Calculated properties

Crystal & Space group & System & Method & DOS within ~0.4 eV of E$_F$ [states/eV per atom] \\
\hline
ZrRhAl$_5$ & #123 & neutral Rh$_{Zr}$ defect, 28-atom supercell & r2SCAN meta-GGA & 0.284 \\